Calculated properties

detailed balance with unit sticking on r²SCAN+rVV10//rev-vdW-DF2 run on Al(C2H5)2Cl/NiAl(100) (Al-terminated) (remark: the same calculation in rev-vdW-DF2 missed its lab check on binding energies; some starts fell apart, so it may be short-lived) finished: log10(kd/s⁻¹) for desorption at 200 °C = -5.9, log10(kd/s⁻¹) for desorption at 300 °C = -1.8, log10(kd/s⁻¹) for desorption at 400 °C = 1.0